P2 adsorbate on the silicon-terminated (112) face of tetragonal-phase MoSi$_{2}$
functional: rev-vdW-DF2
remark: the surface itself rearranges
Bader net charge Q$_{ads}$: -1.30 e
adsorption-induced work function change at a coverage of one adsorbate per 1.24 nm²: 0.05 eV
highest unscaled harmonic adsorbate frequency ω$_{max}$: 386 1/cm

Ta(NMe2)5 adsorbed on bare β-Ga2O3(010), molecular adsorbate, areal density 0.73 nm⁻²
functional: r²SCAN+rVV10
remark: partly dissociated, with a bond stretched by over 18%; the surface is metastable, as it has a lower form; at best metastable, as a reacted form is lower in r2SCAN+rVV10
sum of the net atomic Bader charges over the adsorbate: 0.30 e
shift in the local vacuum level above the surface upon adsorption: -1.76 eV